Crystal & Method & Polycrystalline P-wave velocity [km/s] & Aggregate shear-wave velocity V_S [km/s] & Debye temperature from elastic wave velocities [K] \\
\hline
B1 YN & vdW-DF-cx & 7.705 & 4.721 & 637.0 \\